DFT results

periodic bulk crystal of ZnCl2 in Pna21, etch reaction ZnCl2(s) + pyridine(g) → ZnCl2(py)(g) (py = pyridine) / HSE06-D3(BJ)//r2SCAN+rVV10 (remark: only r2SCAN+rVV10 has a lab check's verdict) / overall reaction energy per atom removed: 0.47 eV
an extra Al atom in amorphous Ru37Ta37N26, relaxed from the largest voids, mean over sites / r2SCAN (remark: a learned potential made the glass) / Bader charge of Al (at rest): 2.42 e / Bader volume of Al (at rest): 3.9 Å³ / magnetic moment of Al (at rest): 0.0 μB / distance from Al to its nearest atom (at rest): 1.96 Å
InGaZnO4 (space group R3m) doped with 1.4×10²¹ cm⁻³ Al on 11.1% of the In sites, Ga/Zn layer-ordered crystal, periodic neutral dopants, pristine r2SCAN cell, no SOC / HSE06 on r2SCAN geometries (remark: not checked against measurements) / band velocity relative to the undoped band's (corrected for the array's band folding, conduction band, at the level that one electron per dopant would reach): 0.99 / spectral weight kept by the unfolded band (conduction band, at the level that one electron per dopant would reach): 98 % / share of the band on Al (conduction band, at the level that one electron per dopant would reach): 0.7 % / share of the band on the replaced atom before doping (conduction band, at the level that one electron per dopant would reach): 2.9 %
substitutional N at the O site in amorphous InGaZnO4, oxygen position formerly bound to one gallium (1.82 Å) and two indium atoms (2.10, 2.11 Å) / HSE06 (remark: a learned potential made the glass; not checked against measurements, and a related check on crystals missed; the RPA puts such levels lower in energy; one site in one model) / transition level below conduction band (+1/-1): 0.75 eV
the gas-phase reaction Ir(MeCp)(cod) + H2 → IrH(cod) + MeCpH, cod: 1,5-cyclooctadiene / PBE0-D3(BJ) (remark: not checked against measurements) / reaction enthalpy at 298 K: 233.2 kJ/mol / reaction entropy at 298 K and 1 bar: 80 J/(mol K)
breaking of the Si-O bond in a cluster model of SiO2, Si(OH)3-OSi(OH)3, on reaction with HF2⁻ in the aqueous phase, microsolvated by 3 extra waters, 1 mol/L etchant, associative route / ωB97M-V/C-PCM//B3LYP-D4 (remark: this method missed its lab check) / Gibbs energy barrier at 25 °C (largest rise from the reactants or any minimum reached first): 49.4 kJ/mol / log10 of the Eyring rate per bond in s⁻¹ (25 °C, 1 mol/L of etchant): 4.1
gaseous GeI4, name: germanium tetraiodide / ωB97M-V//ωB97X-D3(BJ) (remark: not checked against measurements; probably a little low, as the bonds to iodine come out too short) / vertical electron affinity: 1.78 eV / anion vertical detachment energy: 2.99 eV
amorphous HfO2 with 6.7 OH per nm², surface Hf atom (bonded to 6 O, and to O of the adsorbate; 3.7 Å below the adsorbate-free surface's top heavy atom) beside reacted HCHO (turned into CH3O2 (with OH from the slab, on Hf)), coverage 0.84 per nm² / r2SCAN ΔSCF on r2SCAN+rVV10 geometries (remark: its lab check passed, but had no case like this; one small patch, and a learned potential made the glass; other products may be lower; less sure for a transition metal in a compound) / core-level Hf 4f7/2 binding-energy shift (relative to the substrate's own line): 0.52 eV / initial-state part of the Hf 4f7/2 shift (relative to the substrate's own line): 0.53 eV / final-state (screening) part of the Hf 4f7/2 shift (relative to the substrate's own line): -0.01 eV
gaseous MoCp(CO), name: carbonyl(cyclopentadienyl)molybdenum / ωB97M-V//ωB97X-D3(BJ) (remark: a ground state's spin is unsure) / electronic energy of the sextet relative to the doublet: 0.10 eV / electronic energy of the quartet relative to the doublet: 0.25 eV
reaction Si5H12(g) + e⁻ → Si(SiH3)3(g) + SiH3⁺(g) + 2e⁻ / r2SCAN-D4//ωB97X-D3(BJ) (remark: not checked against measurements) / thermochemical threshold energy at 0 K: 11.24 eV
otherwise hydrogen-covered germanium (001)-(2×1) surface, reaction SiH2CH3* → SiH* + CH4(g) (elimination from an adsorbed fragment; the group's CH3 leaves with one of its own H atoms) at the two atoms of one dimer (Ge-SiH2CH3 and Ge-H), surface cell area 2.56 nm² / RPBE//r2SCAN+rVV10 (remark: not checked against measurements) / reaction energy (to the separated products): 1.37 eV / reaction energy (to the adsorbed products, before desorption): 1.51 eV / desorption energy of the gaseous product: -0.14 eV
[Cu(H2O)4]^+ + SO3^2- = [Cu(SO3)(H2O)]^- + 3 H2O (aqueous), ligand, in any protonation state: sulfite / ωB97M-V/C-PCM//B3LYP-D4 with no outer waters (remark: the same calculation in ωB97M-V/SMD missed its lab check) / log10 of the binding constant at 25 °C: 14.1
single iridium adatom on titanium (0001) subjected to 1.5% in-plane biaxial compression / PBEsol (remark: the program warned about an electronic state) / distance to the nearest Ti atom (at its lowest site): 2.36 Å / height above the clean surface's outermost atom (at its lowest site): 1.61 Å / magnitude of its Hirshfeld spin moment (at its lowest site): 0.00 μB
α-quartz SiO2 in P3_221, No. 154, Si vacancy, total magnetic moment 1 μB for q = -1 and 0 μB for q = -2, metastable configuration at q = -2 / HSE06 (remark: one charge is never the lowest (negative U)) / mass-weighted displacement ΔQ between the charge states (-1/-2): 4.78 amu^½ Å / largest displacement of an atom between the charge states (-1/-2): 0.60 Å
free-standing ZrO2 slab (parent phase: tetragonal P42/nmc, orientation: (101), cation layers: 8), indices based on a 3.6 × 3.6 × 5.2 Å unit cell, F substituted for 4 O per 45 Å² on each face, 2 F per O removed / r2SCAN+rVV10 (remark: not checked against measurements; it may have no barrier to the lower form; only metastable) / mean bond length of O bound to 3 cations (at the face with the lower vacuum level): 2.11 Å / mean Bader charge of O bound to 3 cations (at the face with the lower vacuum level): -1.28 e / mean bond length of O bound to 4 cations (at the face with the lower vacuum level): 2.21 Å / mean Bader charge of O bound to 4 cations (at the face with the lower vacuum level): -1.34 e
reaction TaI2* + H* → TaI* + HI* on Al-terminated Al3Ta(110) / rev-vdW-DF2 (remark: this method puts whole depositions too far uphill) / reaction energy (each species adsorbed separately): 1.90 eV
gas-phase electron-impact dissociative ionization C3F6 + e⁻ → CF3CFCF⁺ (rearranged) + F + 2e⁻, parent molecule: hexafluoropropene / B2GP-PLYP-D3(BJ)//ωB97X-D3(BJ) (remark: this method's mean absolute error is over its lab check's limit) / thermochemical threshold energy at 0 K: 12.73 eV
the gas-phase oxidative addition Co(CO)3 + SiH4 → CoH(SiH3)(CO)3 / collision-limit rate theory on PBE0-D3(BJ)//ωB97X-D3(BJ) (remark: the same calculation in ωB97M-V missed its lab check on rates; no saddle was found, and the real rate may be far lower; one step's saddle wasn't found in DFT; may be far slower at low pressure; the bond is only partly broken in the product) / log10 of an upper bound on the rate constant in cm³ molecule⁻¹ s⁻¹ (100 °C, high-pressure limit): -9.4 / log10 of an upper bound on the rate constant in cm³ molecule⁻¹ s⁻¹ (200 °C, high-pressure limit): -9.3 / log10 of an upper bound on the rate constant in cm³ molecule⁻¹ s⁻¹ (300 °C, high-pressure limit): -9.3 / log10 of an upper bound on the rate constant in cm³ molecule⁻¹ s⁻¹ (400 °C, high-pressure limit): -9.3
attack of HF in water that breaks the Ge-Ge bond of Ge(SiH3)2(OH)-GeH3 (a model cluster for SiGe), adduct-free direct alternative to the lowest reaction path identified, at 1 M etchant with 3 more explicit waters / LC-ωPBE-D3(BJ)/SMD//B3LYP-D4 (remark: this method missed its lab check; ωB97M-V's barriers for Ge and SiGe are far above those from measured etch rates) / Gibbs energy barrier at 25 °C (largest rise from the reactants or any minimum reached first): 159.5 kJ/mol
gas-phase dissociative electron attachment e⁻ + Ta(vinyl)F4 → Ta(vinyl)F3⁻ + F / ωB97M-V//ωB97X-D3(BJ) (remark: not checked against measurements) / thermochemical threshold energy at 0 K: 4.78 eV
breakdown of CCC already adsorbed on Si-terminated Mo5Si3(110) into C2* and adsorbed C / RPBE//rev-vdW-DF2 (remark: the saddle has no imaginary mode on a rigid slab) / activation barrier from the adsorbed reactant: 2.03 eV
gaseous CoH(CO)3, name: tricarbonylhydridocobalt / PBE0-D3(BJ)//ωB97X-D3(BJ) (remark: not checked against measurements) / vertical electron affinity: 1.16 eV
gas-phase reaction Al(C2H5)2F → Al(C2H5)2 + F / a collision-limit estimate on ωB97M-V//PBE0-D3(BJ) with Lindemann falloff (remark: not checked against measurements) / log10 of an upper bound on the rate constant in s⁻¹ (300 °C, in 100 Pa of N2): -44.5
the gas-phase dissociative ionization e⁻ + HOI → IO⁺ + H + 2 e⁻ / PBE0-D3(BJ)//ωB97X-D3(BJ) (remark: not checked against measurements) / thermochemical threshold energy at 0 K: 13.71 eV
SiHF(ads) → SiH(ads) + F(ads) on Si-terminated tetragonal WSi2(112) / r2SCAN+rVV10//rev-vdW-DF2 (remark: the same calculation in rev-vdW-DF2 missed its lab check; the surface itself rearranges) / activation barrier from the adsorbed reactant: 0.59 eV
single gas-phase pair of neutral Ti and Sb atoms, in the lowest electronic state located / scalar-relativistic r2SCAN / highest occupied orbital energy (2 Å apart): -4.55 eV / highest occupied orbital energy (2.2 Å apart): -4.48 eV / highest occupied orbital energy (2.4 Å apart): -4.27 eV
the gas-phase reaction Zr(NMe2)3(NEtMe) → Zr(NMe2)3 + NEtMe / PBE0-D3(BJ) (remark: not checked against measurements) / bond dissociation enthalpy at 298 K: 352.5 kJ/mol / reaction entropy at 298 K and 1 bar: 189 J/(mol K)
hydrogen interstitial near the interface of nitrided SiO2 on polar 4H-SiC surfaces, 1.0 Å into the amorphous SiO2 from interface 2, the C face, (000-1), of 4H-SiC against nitrided SiO2, bonded to 1 O at charge +1, bonded to 1 O at charge -1 / HSE06 (remark: one site in one model) / net spin moment (charge state +1): 0.00 μB / length of the H atom's shortest bond, to O (charge state +1): 1.028 Å / intrinsic atomic orbital (IAO) charge of the H atom (charge state +1): 0.39 e
HfSiO4 in I41/amd, vacancy of O next to a vacancy of O, charge +1, spin 1/2, about C2v symmetry, nucleus: Si with 4 O at 1.62 to 1.65 Å, 5.43 Å from the atom with the most spin, mean of 2 alike / PBEsol on HSE06 geometries / net spin on the atom (in its Voronoi cell): 0.003 electrons
hexagonal La2O3 in P-3m1, interstitial Cl / r2SCAN (remark: the guest may have taken a host atom's site; this charge state isn't settled) / distance from the Cl atom to its nearest neighbour, La (charge +2): 2.88 Å / distance from the Cl atom to its nearest neighbour, La (charge 0): 2.90 Å
InPd3 in Pm-3m, No. 221 / PBEsol + Boltzmann transport (remark: the same calculation in r2SCAN missed its lab check) / electron mean free path at 295 K, as ρλ over the phonon-limited resistivity: 9.16 nm / current-weighted electron mean free path at 295 K: 11.9 nm
a-Si3N4 with an areal density of 4.3 per nm² for NH2 and 4.3 per nm² for NH, reaction N-H* + AlCl3 → N-AlCl2* + HCl, 1.16 nm² surface unit cell / optB88-vdW//r2SCAN+rVV10 (remark: r2SCAN+rVV10 missed its lab check on barriers; its edge-sharing tetrahedra may be unusually reactive; one patch of a glass that a learned potential made; the slab has a lower form) / activation barrier (from the adsorbed state): 1.03 eV / transition-state energy (relative to the separated reactants): -1.46 eV